DFT results

Pt₂CuAu (I4/mmm) by PET-OMAD-S (machine-learned potential) -> C44 58.16 GPa, Poisson's ratio (Voigt–Reuss–Hill average) 0.399
Sr₃CuAg₂As₃ (R32) by r2SCAN+D4 -> average volume per atom 24.1 Å3/atom
MgYCu3Ag (R3m) by optB86b-vdW -> calculated energy band gap 0.00 eV
NaLaYAg (P4mm) by PBEsol -> density of states within about 0.2 eV of the Fermi energy 0.996 states/eV per atom, G_VRH 13.66 GPa, Young's modulus E in the Hill approximation 34.77 GPa, C11 40.83 GPa, C12 22.32 GPa, C13 20.30 GPa